When Hf substituting for Zr (next to 2 Ni, 7 Si and 4 Zr) in monoclinic Zr2CoNiSi4 (No. 6) (12.5% Hf) is calculated with PBEsol, the density of states within about 0.4 eV of the Fermi level is 0.405 states/eV per atom.

When the (110) surface plane of Heusler ScCu2In (4.5 Å film) is calculated with PET-MAD-S 1.6 (machine-learned potential), the surface energy is 1.38 J/m².

When γ-trigermanium tetranitride is calculated with PBEsol, the calculated band gap is 2.14 eV.

When the (10-10) surface plane of hexagonal Mn3Pt (No. 194) (8.9 Å film) is calculated with LDA (remark: doubtful), the work function is 5.25 eV.

When the (010) surface plane of orthorhombic TiMo (No. 65) (9.2 Å film) is calculated with SevenNet-l3i5 (machine-learned potential), the surface energy is 1.87 J/m².

We ran LDA on the (110) surface of PdNiSi2 (Pmm2) (6.8 Å film) and found that its density of states within about 0.2 eV of the Fermi level is 0.329 states/eV per atom.

We ran rev-vdW-DF2 on Sb substituting for Mo (next to 6 Se) in MoSeTe (P-6m2) (1 in 8) (remark: doubtful) and found that its net spin moment of the cell is 0.143 μB and its largest spin moment on one atom is 0.036 μB.

We ran PBE on the (110) surface plane of Heusler MnCo2Si (No. 225) (7.9 Å film) and found that its density of states within about 0.2 eV of the Fermi level is 0.682 states/eV per atom, its spin polarisation near the Fermi level is 15.77 % and its largest spin moment on one atom is 3.568 μB.

We ran PBE on a neutral O vacancy (site 1 of 4) in orthorhombic SrPbTi2O6 (No. 25) (30-atom cell, from the pure elements) and found that its formation energy is 5.57 eV.

We ran r2SCAN on the (101) surface plane of C16 Zr2Ni (8.0 Å film) and found that its density of states within about 0.2 eV of the Fermi level is 1.147 states/eV per atom.

We ran PBEsol on the (110) surface plane of B2 cobalt monoaluminide (No. 221) (10.1 Å film) (remark: doubtful: it includes the strain energy of another functional's geometry) and found that its surface energy is 2.44 J/m².

We ran LDA on a neutral Ti vacancy in C54 titanium disilicide (No. 70) (36-atom cell, Si-rich) (remark: doubtful: it includes the strain energy of another functional's geometry) and found that its formation energy is 2.38 eV.

We ran PBE+D3(BJ) on an ultrathin sheet of monoclinic W2Se3S (No. 8) (1 layer) and found that its cleavage energy is 0.58 J/m².

When the (11-20) surface plane of rhombohedral La2FeAlO6 (No. 148) (8.3 Å film) is calculated with PBE (remark: not the ground state), the largest spin moment on one atom is 3.720 μB.

When C substituting for As in cubic Li4Zn4AsP3 (No. 215) (1 in 4) is calculated with PBE+D3(BJ) (remark: doubtful: it includes the strain energy of another functional's geometry), the substitution energy is 2.96 eV.

We ran LDA on orthorhombic HfTa2Si6 (No. 21) and found that its density of states within about 0.2 eV of the Fermi level is 0.212 states/eV per atom.

When orthorhombic HfZrTiN3 (No. 44) is calculated with PET-MAD-S 1.6 (machine-learned potential), the shear modulus (Hill average) is 136.8 GPa, the Young's modulus (Hill average) is 341.2 GPa, the Poisson's ratio (Hill average) is 0.246, the longitudinal speed of sound in a polycrystal is 6.761 km/s, the transverse speed of sound in a polycrystal is 3.921 km/s and the elastic Debye temperature is 579.4 K.

We ran WC on the (110) surface plane of orthorhombic AgTaS3 (No. 63) (9.7 Å film) and found that its ionization potential is 5.45 eV.

We ran PBEsol on the (100) surface plane of monoclinic WCrSi4 (No. 12) (15.3 Å film) (remark: doubtful) and found that its work function is 4.39 eV.

We ran LDA on the (110) surface plane of zinc-blende SiGe (6.0 Å film, hydrogen-capped) and found that its ionization potential is 4.52 eV.

We ran PBE on the (11-20) surface of AlInN2 (R3m) (4.9 Å film) and found that its ionization potential is 4.88 eV.

When orthorhombic PdSeS (No. 19) is calculated with PBEsol, the volume is 19.8 Å³ per atom.

We ran r2SCAN+D3(BJ) on wurtzite gallium monoarsenide and found that its calculated widest gap near the Fermi level is 1.171 eV and its calculated gap between filled and empty levels is 1.171 eV. Measurements on GaAs (phase not stated) find a band gap of 1.4 eV (cesiated surface).

When tetragonal Rb2TeBr5Cl (No. 107) is calculated with r2SCAN, the highest zone-centre vibration of the computed cell is 240.9 cm⁻¹.